Crystal	Symmetry	Case	Method	Remark	Result
quartz (SiO2)	P3_221	hafnium–fluorine complex (Hf_Si–F_i), net spin moment: 0 μB for charge +1, 1 μB for charge 0, metastable defect configuration for charge +1	HISS	the same atoms are lower as another defect	mass-weighted atomic displacement between the relaxed +1 and 0 charge states 6.30 amu^½ Å; max. atomic displacement, +1/0 0.94 angstrom
wurtzite GaN	-	calcium–phosphorus complex (Ca_Ga–P_N), total magnetic moment 1 μB for q = 0 and 0 μB for q = -1	HISS	the pair isn't bound at some charges	mass-weighted atomic displacement between the relaxed 0 and -1 charge states 2.17 amu^½ Å; max. atomic displacement, 0/-1 0.18 angstrom
zinc-blende GaAs	-	nitrogen–vacancy complex (N_As–V_As), total magnetic moment 0 μB for q = +3 and 1 μB for q = +2	HISS	one charge is never the lowest (negative U)	mass-weighted atomic displacement between the relaxed +3 and +2 charge states 4.53 amu^½ Å; max. atomic displacement, +3/+2 0.32 angstrom
interstitial O near the interface of amorphous Al2O3 on amorphous In3GaZn2O8	-	7.3 Å into the amorphous In3GaZn2O8 from interface 2, bonded to 1 In + 1 O + 1 Zn at charge +2, bonded to 2 In + 2 Zn at charge -2	HSE06	one site in one model; not converged with the cell's size; this method missed its lab check; includes rebonding	ΔQ between the relaxed geometries of charge states +2 and 0 11.8 amu^½ Å